Simulation summary

r2SCAN ΔSCF on r2SCAN+rVV10 geometries gives a surface Ti atom (bonded to 5 N, and to F of the adsorbate; 0.2 Å above the adsorbate-free surface's top heavy atom) beside the adsorbed product of the step MoF6 → MoF5* + F* on bare TiN(100) (coverage 0.86 per nm²) (remark: its lab check passed, but had no case like this; the program warned about the relaxation's electronic state; may be in another magnetic state; the product may have lower forms) a Ti 2p3/2 CLS in the initial-state approximation, relative to the substrate peak of 0.83 eV. r2SCAN ΔSCF on r2SCAN+rVV10 geometries predicts that a surface Ti atom (bonded to 4 O, and to 2 F of the adsorbate; 0.6 Å below the adsorbate-free surface's top heavy atom) beside reacted F2 (split into 2 × F (on Ti)) on bare anatase TiO2(101) (coverage 0.86 per nm²) (remark: its lab check passed, but had no case like this; other products may be lower; less sure for a transition metal in a compound) has a Ti 2p3/2 CLS in the initial-state approximation, relative to the substrate peak of 0.26 eV. r2SCAN ΔSCF on r2SCAN+rVV10 geometries gives a Ti atom (in C9H21O3Ti; bonded to 3 O, and to N of the surface) of the adsorbed product of the step N-H* + Ti(OiPr)4 → N-Ti(OiPr)3* + iPrOH on β-Si3N4(0001) (6.0 NH2/nm², 6.0 NH/nm²) (at a coverage of 0.67/nm²) (remark: not checked against measurements; the product may have lower forms; less sure for a transition metal in a compound) an initial-state part of the Ti 2p3/2 shift (relative to Ti bonded to 4 O in gaseous Ti(OiPr)4) of -0.30 eV. r2SCAN ΔSCF on r2SCAN+rVV10 geometries predicts that a Ti atom (bonded to 4 O, and to 3 O of the surface) of intact adsorbed Ti(OiPr)4 on bare α-Al2O3(0001) (coverage 0.73 per nm²) (remark: not checked against measurements; less sure for a transition metal in a compound) has an initial-state part of the Ti 2p3/2 shift (relative to Ti bonded to 4 O in gaseous Ti(OiPr)4) of 2.80 eV.